Simulation summary

* Rb3Na2I3Cl2 [No. 139]: r²SCAN bandgap (r2SCAN, SOC not included) 4.34 eV
* LaRuAl3 [No. 194]: r²SCAN imaginary dielectric function ε2 (interband only) at 0.5 eV 31, imaginary dielectric function ε2 (interband only) at 0.75 eV 35, imaginary dielectric function ε2 (interband only) at 1 eV 26, imaginary dielectric function ε2 (interband only) at 1.25 eV 31, imaginary dielectric function ε2 (interband only) at 1.5 eV 23, imaginary dielectric function ε2 (interband only) at 2 eV 18